First-principles data

With PBE, we obtain for K2AuInI6 (P4/mmm) (at 4 GPa) a volume strain ε_V of -12.90 %.